The (11-20) surface of ZnSiP2 (zinc silicon phosphide) (space group P3m1, no. 156) (5.6-Å-thick slab) was studied in PBE (remark: doubtful: it includes the strain energy of another functional's geometry), where its E_surf equals 0.54 J m-2.
The (110) surface of WMoSi4 (space group Cmme) (5.9 Å film) was studied in rev-vdW-DF2, where its DOS within ~0.2 eV of E_F equals 0.439 states/eV per atom.
The neutral point defect Ge_i in GeSi2 (space group P-3m1, no. 164) (Ge-rich limit, 54-atom supercell under -1.2% (0001) biaxial strain ({111} of the parent cubic lattice)) was studied in r2SCAN (remark: doubtful: it includes the strain energy of another functional's geometry), where its formation energy equals 4.62 eV.
Within PBE, the neutral point defect S_Pb in galena (lead sulfide) (S-rich limit, 32-atom supercell) (remark: doubtful: it includes the strain energy of another functional's geometry) is found to have a formation energy of 1.78 eV.
Within PBEsol, the (10-10) surface of SiGe (space group R-3m, no. 166) (slab thickness 3.4 Å, H-passivated) is found to have a surface formation energy with respect to the bulk and H2 molecules of 0.333 J m-2.
Within PBEsol, Mo2GeSi3 (space group Amm2) is found to have a DOS within ~0.4 eV of E_F of 0.147 states/eV per atom.
The (100) surface of WTiO4 (space group Cmmm, no. 65) (13.4-Å-thick slab) was studied in PBE, where its theoretical E_g equals 0.00 eV.
Within r2SCAN+rVV10, a sheet of GeSb2Te4 (space group R3m) (2 layers) (remark: doubtful) is found to have an ionisation energy of 4.22 eV.